{"formula": "Sc2Zn2Al", "sg": "P4/mbm", "xc": "r2SCAN", "volume [Å³ per atom]": 18.4}
{"formula": "NbRhAs2", "sg": "Pnma", "xc": "r2SCAN", "volume [Å³ per atom]": 16.3}
{"formula": "CrFe2Pt9", "sg": "P4/mmm", "xc": "r2SCAN", "volume [Å³ per atom]": 14.8}
{"formula": "NbSnS2Se2", "sg": "C2/m", "xc": "rev-vdW-DF2", "volume [Å³ per atom]": 23.5}
{"formula": "Ba8La", "sg": "I4/mmm", "xc": "MACE-MPA-0 (machine-learned potential)", "volume [Å³ per atom]": 58.6}
{"formula": "ordered AlP0.6As0.4", "sg": "C2", "xc": "r2SCAN", "volume [Å³ per atom]": 21.4}
{"formula": "Sr3TiSnO7", "sg": "I4mm", "xc": "PET-OMat-S (machine-learned potential)", "volume [Å³ per atom]": 14.0}
{"formula": "ordered Mo0.25W0.75", "sg": "Fm-3m", "xc": "r2SCAN", "volume [Å³ per atom]": 15.8}
{"formula": "Ti5NbAl6", "sg": "Immm", "xc": "PET-OMat-S (machine-learned potential)", "volume [Å³ per atom]": 16.3}
{"formula": "ordered Ba0.5Sr0.5AuAs", "sg": "I-4m2", "xc": "r2SCAN", "volume [Å³ per atom]": 26.5}
{"formula": "V2SeS3H2", "sg": "Pm", "xc": "r2SCAN+D3(BJ)", "volume [Å³ per atom]": 13.5}
{"formula": "MgScCuZn", "sg": "F-43m", "xc": "PBEsol", "volume [Å³ per atom]": 16.3}
{"formula": "Rh2In9", "sg": "P21/c", "xc": "r2SCAN", "volume [Å³ per atom]": 21.9}
{"formula": "La3Co2Ni4", "sg": "C2/m", "xc": "r2SCAN", "volume [Å³ per atom]": 18.9}
{"formula": "Zr4Ta2Si3C2", "sg": "C2", "xc": "r2SCAN", "volume [Å³ per atom]": 17.1}
{"formula": "BaZn2O3", "sg": "Immm", "xc": "MACE-MPA-0 (machine-learned potential)", "volume [Å³ per atom]": 13.9}